The etch step (*Si)(*SiF)2SiF + HF(g) → (*Si)(*SiF)SiF2 + *SiHF (HF breaking the Si-Si chain bond) on (110)-oriented silicon in which every top surface atom carries one F atom (simulation cell of 1.25 nm²) was studied in r2SCAN+rVV10, where its Si-F distance at the transition state (a bond that the reaction forms) equals 1.87 Å, its Si-H distance at the transition state (a bond that the reaction forms) equals 1.77 Å, its F-H distance at the transition state (a bond that the reaction breaks) equals 1.23 Å, its Si-Si distance at the transition state (a bond that the reaction breaks) equals 2.68 Å and its lower bound on the transition state's imaginary frequency equals 1052 cm-1.
The etch step (*O)3SiF + HF(g) → (*O)2SiF2 + *OH (HF breaking the Si-O back bond) on amorphous SiO₂ surface with an OH density of 4.1 nm⁻² (1.45 nm² cell, Si site starting with one 1.58 Å bond to F and 1.60, 1.61 and 1.63 Å bonds to O) was studied in r2SCAN+rVV10 (remark: one patch of a glass that a learned potential made; one site of one small amorphous model; the reference surface relaxed to a lower form; the surface is metastable, as it has a lower form), where its Si-F distance at the transition state (a bond that the reaction forms) equals 1.93 Å, its O-H distance at the transition state (a bond that the reaction forms) equals 1.15 Å, its F-H distance at the transition state (a bond that the reaction breaks) equals 1.21 Å, its Si-O distance at the transition state (a bond that the reaction breaks) equals 1.78 Å and its lower bound on the transition state's imaginary frequency equals 698 cm-1.